Computed values

Compound, Functional, Interfacial energy σ [J m-2]
Mg on ZnSe(110), DFT (r2SCAN), -1.07
Ca on AlSb(001), DFT (r2SCAN), -2.48
Cu/CdS(000-1) Schottky contact, DFT (r2SCAN), 0.842
Ru on CdSe(0001), DFT (r2SCAN), 1.53
Ag/CdSe(0001) Schottky contact, DFT (r2SCAN), 0.562
WGe2/InGaAs2(001) Schottky contact, DFT (r2SCAN), 1.38
ZrGe2 on InGaAs2(001), DFT (r2SCAN), -0.187
YGe on Si(110), DFT (r2SCAN), -0.148
Os on SiGe(110), DFT (r2SCAN), 1.25
Ru/InAs(100) Schottky contact, DFT (r2SCAN), 1.24
CoAl/InP(110) Schottky contact, DFT (r2SCAN), 1.44
Pd2Ge/InAs(100) Schottky contact, DFT (r2SCAN), 0.755
Tl/InP(110) Schottky contact, DFT (r2SCAN), 0.592
HfSi2 on InAs(110), DFT (r2SCAN), 0.335
NiGe/Cd2SeTe(110) Schottky contact, DFT (r2SCAN), 1.07
NiSi2 on GaAs(001), DFT (r2SCAN), 0.394
Ni2Ge/GaAs(100) Schottky contact, DFT (r2SCAN), 1.22
NiGa/GaAs(100) Schottky contact, DFT (r2SCAN), 0.981
Sc3Si5/SiGe(100) Schottky contact, DFT (r2SCAN), 1.11
CoSi2 on AlGaSb2(001), DFT (r2SCAN), 1.53
WGe2/Si(110) Schottky contact, DFT (r2SCAN), 0.901
Ba on BAs(110), DFT (r2SCAN), -1.11
Re/Si(100) Schottky contact, DFT (r2SCAN), 0.995
Cr/CdS(0001) Schottky contact, DFT (r2SCAN), 1.09